Simulation summary

PBEsol gives trigonal SrMgCd₂Zn₂ (No. 164) a ρλ product along [001] of 23.82 10⁻¹⁶ Ω m².
r2SCAN gives tetragonal ScZrInGa (No. 99) a ρλ product along [001] of 25.44 10⁻¹⁶ Ω m².
PBEsol gives trigonal NiCo₂Si₂ (No. 156) (in the unit cell of NiCo₂Ge₂) a ρλ product along [001] of 18.05 10⁻¹⁶ Ω m².
r2SCAN predicts that hexagonal SrPdAu₄ (No. 187) has a ρλ product along [001] of 15.24 10⁻¹⁶ Ω m².